BLYP run on KTaO3 [Pm-3m] (remark: doubtful) finished: hole eff. mass (directional harmonic avg.) = 1.510 m0
GFN1-xTB (tight binding) run on ordered WS0.75Se1.25 [P3m1, No. 156], +2% biaxial strain in the (0001) plane finished: hole eff. mass (directional harmonic avg.) = 0.642 m0, strain energy E_s = 9.355 meV per atom, average in-plane stress (tensile positive) = 4.016 GPa
DFT-r2SCAN run on ZrSi2GeO8 [P-1, No. 2], at 12 GPa finished: hole eff. mass (directional harmonic avg.) = 1.598 m0
DFT-PBEsol run on CuMn2BiSe4 [Cm, No. 8] finished: hole eff. mass (directional harmonic avg.) = 1.237 m0, largest local magnetic moment (spin contribution) = 3.873 μ_B
DFT (LDA) run on YIn2GaN4 [Cm] finished: hole eff. mass (directional harmonic avg.) = 1.192 m0
DFT-PBEsol run on CsRbPtCl6 [F-43m, No. 216] finished: hole eff. mass (directional harmonic avg.) = 2.911 m0
DFT-r2SCAN run on Pb6S5Se [P-3m1, No. 164], +3% biaxial strain in the (0001) plane finished: hole eff. mass (directional harmonic avg.) = 0.170 m0
DFT-PBE run on Pb2ZrSnO6 [I4/m, No. 87] finished: hole eff. mass (directional harmonic avg.) = 0.884 m0
DFT (LDA) run on InAlO3 [R3, No. 146], +2.25% biaxial strain in the (0001) plane, other dimensions held (remark: doubtful) finished: hole eff. mass (directional harmonic avg.) = 3.175 m0
AM05 run on CdZn5O6 [Cm, No. 8] finished: hole eff. mass (directional harmonic avg.) = 0.388 m0
DFT-PBE run on lithium bismuthate (LiBiO3) [R-3, No. 148] finished: hole eff. mass (directional harmonic avg.) = 3.535 m0
rSCAN run on Ba3HfTi2O9 [P4/mmm, No. 123] (remark: doubtful) finished: hole eff. mass (directional harmonic avg.) = 1.301 m0
r2SCAN+D3(BJ) run on Y2ScInN4 [I-4m2, No. 119], +4.5% biaxial strain in the (001) plane (remark: doubtful) finished: hole eff. mass (directional harmonic avg.) = 0.674 m0
DFT (LDA) run on YScSi2O7 [C2, No. 5], +0.75% biaxial strain in the (001) plane (remark: doubtful) finished: hole eff. mass (directional harmonic avg.) = 2.304 m0
vdW-DF-cx run on ScCu3Se3 [R-3, No. 148], +3% biaxial strain in the (0001) plane, other dimensions held finished: hole eff. mass (directional harmonic avg.) = 0.328 m0, strain energy E_s = 14.40 meV per atom, average in-plane stress (tensile positive) = 3.848 GPa
DFT-PBE run on Ca2LaTaO6 [Pmm2, No. 25] (remark: doubtful) finished: hole eff. mass (directional harmonic avg.) = 3.018 m0